Computed values

HSE06 run on rock-salt SnSe (Fm-3m), Te substituting for Sn, 1 in 16 (remark: doubtful: it includes the strain energy of another functional's geometry) finished: substitution energy = 2.02 eV
MS0 run on MnFe8Pt3 (P2/m), Pb_Pt (next to 11 Fe and 1 Mn), 1 in 6 (remark: not the ground state; doubtful: it includes the strain energy of another functional's geometry) finished: substitution energy = 1.99 eV
SCAN+rVV10 run on K2CuBr3 (Pnma), I_Br (site 1 of 3), 1 in 24 (remark: doubtful: it includes the strain energy of another functional's geometry) finished: substitution energy = 0.60 eV
optB88-vdW run on ordered Mg0.5Cd0.5S0.5Se0.5 (P3m1), As_S (site 3 of 3), 1 in 9 (remark: doubtful: it includes the strain energy of another functional's geometry) finished: substitution energy = 3.23 eV
r²SCAN run on LaPS (Pnma), Ge_P, 1 in 8 finished: substitution energy = 1.05 eV
SG4 run on WAs2 (C2/m), Re_W, 1 in 12 (remark: doubtful: it includes the strain energy of another functional's geometry) finished: substitution energy = 0.36 eV
PET-OMat-S (machine-learned potential) run on YbNi2B2C (I4/mmm), Ge_C, 1 in 5 finished: substitution energy = 2.67 eV
r²SCAN run on MnFeSi4 (P4/mmm), Pb_Si (next to 4 Mn and 1 Si), 1 in 36 finished: substitution energy = 2.84 eV
r²SCAN run on hexagonal Ti5Si3, Nb_Ti (8-fold site), 1 in 20 finished: substitution energy = 0.22 eV
PET-OMat-S (machine-learned potential) run on SrRhNiGa2 (I-4m2), Cu_Rh, 1 in 5 finished: substitution energy = 1.11 eV
r²SCAN+D3(BJ)-ATM run on BaTi2HfO6 (Pmn21), Rb substituting for Ba, 1 in 4 (remark: doubtful: it includes the strain energy of another functional's geometry) finished: substitution energy = 1.83 eV
r²SCAN+SOC run on In10Sn4Bi (I4/m), Ag_In (8-fold site), 1 in 20 finished: substitution energy = 0.19 eV
PBEsol run on L12 Ni3Fe (Pm-3m), Mn substituting for Ni, 1 in 24 finished: substitution energy = 0.51 eV
SevenNet-l3i5 (machine-learned potential) run on TaW6Mo (P4/mmm), Hf_Ta, 1 in 4 finished: substitution energy = 0.25 eV
r²SCAN+D3(BJ)-ATM run on Zn2SiO5 (Cm), Al_Zn, 1 in 8 finished: substitution energy = -3.95 eV
PET-OMat-S (machine-learned potential) run on KCsSb₃ (Fmmm), rubidium replacing potassium, 1 in 6 finished: substitution energy = -0.04 eV